First-principles data

WSnS2Se2, sheet; rev-vdW-DF2; electronic density of states near the Fermi level (within about 0.4 eV) 0.377 states/eV per atom
SrPb3TiVO8 in Amm2; PET-OMat-S (machine-learned potential) (remark: doubtful: the cell and its end members may not have kept one structure); excess enthalpy over a mechanical mixture of Amm2 SrPb3V2O8 and Amm2 SrPb3Ti2O8 -4.800 meV per atom
antiperovskite La3InO, Cd_In, 1 of 8 replaced; DFT (PBEsol); electronic density of states near the Fermi level (within about 0.4 eV) 0.692 states/eV per atom
Y6In2C in Fm-3m; HISS; calculated VBM–CBM gap 0.00 eV
AcTlI, V_I (q = 0) in a sheet, periodic cell with 24 atoms; DFT (PBEsol) (remark: doubtful); ionization potential (IP) 3.63 eV
Ni6BSi2 in P31m, neutral Si vacancy, 27-atom cell, from the pure elements; DFT (PBEsol); E_form 3.12 eV
Al4AsSb3 in I-42m, V_Sb (q = 0) (site 2 of 3), periodic cell with 32 atoms; HSE06 hybrid DFT; calculated largest energy gap near the Fermi level 0.221 eV; calculated E_gap (HOMO-LUMO) 0.000 eV
In2Al2NP3 in Pmm2, As substituting for P (site 1 of 2), 1 in 12; HSE06 hybrid DFT; calculated largest energy gap near the Fermi level 0.781 eV; calculated E_gap (HOMO-LUMO) 0.781 eV
BeCN2 in I-42d, Zn substituting for Be, 1 in 12; r2SCAN meta-GGA; cell parameter a 7.818 angstrom; cell length c 5.073 angstrom; mean dopant-site bond length (CN = 4) 1.999 angstrom; volume change per atom 2.904 %
MgCd3Zn2O6 in R3, V_Cd (q = 0), periodic cell with 24 atoms; r2SCAN meta-GGA; average displacement of first-nearest-neighbor atoms away from the defect site 0.060 angstrom; maximum atomic displacement in the host lattice 0.176 angstrom
rocksaline MgMoN2, W_Mo, 1 of 8 replaced; DFT (PBEsol); calculated largest energy gap near the Fermi level 0.705 eV; calculated E_gap (HOMO-LUMO) 0.705 eV
Ca2Sc2AlZn7 in P21, pair in the middle configuration; r2SCAN meta-GGA; shortest Al–Al distance 4.641 angstrom